Simulation summary

At the RPBE on rescaled rev-vdW-DF2 geometries level, one iridium atom incorporated in gamma-phase TiAl at the aluminum lattice site 2.7 Å below the (110) surface terminated by aluminum (Miller indices refer to the four-atom cell) (remark: the same calculation in rev-vdW-DF2 missed its lab check on pure metals) shows a substitution energy (Ir taken from solid Ir, Al returned to solid Al) of -1.02 eV and a segregation energy (from the like site 5.5 Å deep, negative if this site is favored) of -0.04 eV.
At the RPBE on rescaled rev-vdW-DF2 geometries level, Ga in place of one Si atom 5.0 Å below the Ni/Si-terminated NiSi(010) surface (axes b < a < c) (remark: the same calculation in rev-vdW-DF2 missed its lab check on pure metals) shows a substitution energy (Ga taken from gaseous GaH3 minus 3/2 H2, Si returned to solid Si) of -0.85 eV.
At the BEEF-vdW on rescaled rev-vdW-DF2 geometries level, Sb in place of one Si atom 0.5 Å below the Si/Ti-terminated C54-TiSi2(131) surface (axes a < b < c) (remark: the same calculation in rev-vdW-DF2 missed its lab check on pure metals) shows a substitution energy (Sb taken from gaseous SbH3 minus 3/2 H2, Si returned to solid Si) of -1.13 eV and a segregation energy (from the like site 4.6 Å deep, negative if this site is favored) of -1.00 eV.
According to BEEF-vdW on rescaled rev-vdW-DF2 geometries, Ru in place of one Al atom in the top plane of the Al/Ru-terminated RuAl(110) surface (remark: the same calculation in rev-vdW-DF2 missed its lab check on pure metals) has a substitution energy (Ru taken from solid Ru, Al returned to solid Al) of 2.10 eV.
At the rev-vdW-DF2 level, B in place of one Ni atom 4.3 Å below the Al-terminated NiAl(100) surface (remark: this method missed its lab check on pure metals; the clean slab may be magnetic) shows a substitution energy (B taken from gaseous BH3 minus 3/2 H2, Ni returned to ferromagnetic solid Ni) of 1.76 eV.
At the RPBE on rescaled rev-vdW-DF2 geometries level, Ru(10-11) with one top-layer Ru atom replaced by In (remark: the same calculation in rev-vdW-DF2 missed its lab check on pure metals) shows a substitution energy (In taken from gaseous InH3 minus 3/2 H2, Ru returned to solid Ru) of -3.00 eV and a segregation energy (from the like site 4.4 Å deep, negative if this site is favored) of -2.41 eV.
According to r²SCAN+rVV10 on rescaled rev-vdW-DF2 geometries, a single Ga_N substitution 2.1 Å below the (100) surface of TiN (remark: the same calculation in rev-vdW-DF2 missed its lab check on pure metals; run without spin, though it may be magnetic) has a substitution energy (Ga taken from gaseous GaH3 minus 3/2 H2, N returned to gaseous NH3 minus 3/2 H2) of 5.00 eV and a segregation energy (from the like site 4.3 Å deep, negative if this site is favored) of -0.36 eV.
According to BEEF-vdW on rescaled rev-vdW-DF2 geometries, As in place of one Si atom in the top plane of the Co/Si-terminated CoSi2(110) surface (remark: the same calculation in rev-vdW-DF2 missed its lab check on pure metals) has a substitution energy (As taken from gaseous AsH3 minus 3/2 H2, Si returned to solid Si) of -1.06 eV and a segregation energy (from the like site 3.8 Å deep, negative if this site is favored) of -1.19 eV.
At the r2SCAN level, an Zr atom occupying an Cu site in amorphous Cu50Zr50 (site average) (remark: not checked against measurements; a learned potential made the glass) shows a substitution energy (against bulk Zr and bulk Cu) of 1.32 eV.
At the r²SCAN+rVV10 on rescaled rev-vdW-DF2 geometries level, In in place of one N atom 2.4 Å below the N-terminated ε-TaN(10-11) surface (remark: the same calculation in rev-vdW-DF2 missed its lab check on pure metals; metastable, as a structure with a displaced host atom lies over 1 eV lower) shows a substitution energy (In taken from gaseous InH3 minus 3/2 H2, N returned to gaseous NH3 minus 3/2 H2) of 8.07 eV.
According to RPBE on rescaled rev-vdW-DF2 geometries, Mg in place of one Si atom 3.4 Å below the Si/Ti-terminated TiSi(210) surface (axes b < c < a) (remark: the same calculation in rev-vdW-DF2 missed its lab check on pure metals) has a substitution energy (Mg taken from solid Mg, Si returned to solid Si) of 2.78 eV and a segregation energy (from the like site 5.0 Å deep, negative if this site is favored) of 0.17 eV.
At the RPBE on rescaled rev-vdW-DF2 geometries level, a single Zr-for-Ir substitution 0.8 Å under the terminating Si plane of IrSi(011) (indices refer to a cell with b < a < c) (remark: the same calculation in rev-vdW-DF2 missed its lab check on pure metals) shows a substitution energy (Zr taken from solid Zr, Ir returned to solid Ir) of 0.22 eV.
According to RPBE on rescaled rev-vdW-DF2 geometries, a substitutional niobium impurity on a host site 4.5 Å below the stepped (211) face of rhodium (remark: the same calculation in rev-vdW-DF2 missed its lab check on pure metals) has a substitution energy (Nb taken from solid Nb, Rh returned to solid Rh) of -1.65 eV.
According to PBEsol on r²SCAN geometries, an P atom occupying an Ti site in amorphous TiSi (site average) (remark: not checked against measurements; a learned potential made the glass) has a substitution energy (against bulk P and bulk Ti) of 1.02 eV.
According to RPBE on rescaled rev-vdW-DF2 geometries, the Si-terminated ZrSi2(021) slab with one Mg atom substituted for Si in its uppermost atomic plane (unit-cell axes c < a < b) (remark: the same calculation in rev-vdW-DF2 missed its lab check on pure metals; metastable, as the impurity lies lower away from the site) has a substitution energy (Mg taken from solid Mg, Si returned to solid Si) of 0.55 eV and a segregation energy (from the like site 5.6 Å deep, negative if this site is favored) of -0.90 eV.
According to RPBE on r²SCAN geometries, an Y atom occupying an Zr site in amorphous Ru50Zr50 (site average) (remark: not checked against measurements; a learned potential made the glass; only 1 site gave a value) has a substitution energy (against bulk Y and bulk Zr) of 0.50 eV.
According to BEEF-vdW on rescaled rev-vdW-DF2 geometries, a single Ir-for-Si substitution in the terminating Co/Si plane of CoSi(100) (remark: the same calculation in rev-vdW-DF2 missed its lab check on pure metals; the clean slab may be magnetic) has a substitution energy (Ir taken from solid Ir, Si returned to solid Si) of 1.88 eV.
According to r²SCAN+rVV10 on rescaled rev-vdW-DF2 geometries, substitutional H on the Si site 0.6 Å below the Ni-terminated δ-Ni2Si(100) surface (b < a < c convention, H at the vacancy's side, vacancy formation taken into account) (remark: the same calculation in rev-vdW-DF2 missed its lab check on pure metals; the clean slab may be magnetic) has a substitution energy (H taken from gaseous ½ H2, Si returned to solid Si) of 2.27 eV.
At the RPBE on rescaled rev-vdW-DF2 geometries level, Sc in place of one Si atom 0.4 Å below the Si-terminated TaSi2(10-12) surface (remark: the same calculation in rev-vdW-DF2 missed its lab check on pure metals) shows a substitution energy (Sc taken from solid Sc, Si returned to solid Si) of 0.08 eV and a segregation energy (from the like site 4.2 Å deep, negative if this site is favored) of -1.32 eV.
At the rev-vdW-DF2 level, Nb in place of one Al atom in the top plane of the Al-terminated θ-CuAl2(001) surface (Nb relaxes off the site) (remark: this method missed its lab check on pure metals) shows a substitution energy (Nb taken from solid Nb, Al returned to solid Al) of 0.86 eV and a segregation energy (from the like site 4.7 Å deep, negative if this site is favored) of 0.61 eV.
According to r2SCAN, P on Ta's site in amorphous Ta75Si25 (mean over sites) (remark: not checked against measurements; a learned potential made the glass) has a substitution energy (against bulk P and bulk Ta) of -0.15 eV.
According to rev-vdW-DF2, a single S-for-Si substitution 0.4 Å under the terminating Sc plane of ScSi(010) (cell axes ordered c < a < b, S displaced from the lattice site after relaxation) (remark: this method missed its lab check on pure metals) has a substitution energy (S taken from gaseous H2S minus H2, Si returned to solid Si) of -1.85 eV.
According to PBEsol on r²SCAN geometries, an Bi atom occupying an W site in amorphous W36Si14N50 (site average) (remark: not checked against measurements; a learned potential made the glass) has a substitution energy (against bulk Bi and bulk W) of 2.49 eV.
At the rev-vdW-DF2 level, Rh in place of one W atom in the top plane of the W(110) surface (remark: this method missed its lab check on pure metals) shows a substitution energy (Rh taken from solid Rh, W returned to solid W) of -0.44 eV and a segregation energy (from the like site 4.4 Å deep, negative if this site is favored) of -1.27 eV.
According to rev-vdW-DF2, a single Sc dopant replacing a host atom 4.1 Å under the Cu(111) surface (remark: this method missed its lab check on pure metals) has a substitution energy (Sc taken from solid Sc, Cu returned to solid Cu) of -0.22 eV.
According to rev-vdW-DF2, Ag substituting for one Ti atom at a depth of 5.1 Å in Si/Ti-terminated Ti5Si3(0001) (remark: this method missed its lab check on pure metals; not fully relaxed) has a substitution energy (Ag taken from solid Ag, Ti returned to solid Ti) of 1.82 eV.
At the RPBE on rescaled rev-vdW-DF2 geometries level, Pd substituting for one Ni atom in the outermost layer of the ferromagnetic Ni(100) surface (remark: the same calculation in rev-vdW-DF2 missed its lab check on pure metals) shows a substitution energy (Pd taken from solid Pd, Ni returned to ferromagnetic solid Ni) of -0.37 eV and a segregation energy (from the like site 5.2 Å deep, negative if this site is favored) of -0.57 eV.
At the rev-vdW-DF2 level, Rh_Al in Al3Ti(110) (Al termination, depth 1.1 Å) (remark: this method missed its lab check on pure metals) shows a substitution energy (Rh taken from solid Rh, Al returned to solid Al) of -0.34 eV and a segregation energy (from the like site 4.0 Å deep, negative if this site is favored) of -0.76 eV.
According to RPBE on rescaled rev-vdW-DF2 geometries, Pd substituting for one Ir atom at a depth of 2.3 Å in Al/Ir-terminated IrAl(110) (remark: the same calculation in rev-vdW-DF2 missed its lab check on pure metals) has a substitution energy (Pd taken from solid Pd, Ir returned to solid Ir) of 0.06 eV and a segregation energy (from the like site 4.4 Å deep, negative if this site is favored) of -0.34 eV.
According to RPBE on rescaled rev-vdW-DF2 geometries, a single Sc dopant replacing a host atom 2.2 Å under the Nb(110) surface (remark: the same calculation in rev-vdW-DF2 missed its lab check on pure metals) has a substitution energy (Sc taken from solid Sc, Nb returned to solid Nb) of 0.72 eV and a segregation energy (from the like site 4.6 Å deep, negative if this site is favored) of 0.06 eV.
According to r2SCAN, an Ti atom occupying an Ni site in amorphous Ni55W45 (site average) (remark: not checked against measurements; a learned potential made the glass) has a substitution energy (against bulk Ti and bulk Ni) of -0.27 eV.
At the RPBE on r²SCAN geometries level, Y on Ta's site in amorphous Ni50Ta50 (mean over sites) (remark: not checked against measurements; a learned potential made the glass; only 2 sites gave a value) shows a substitution energy (against bulk Y and bulk Ta) of 1.32 eV.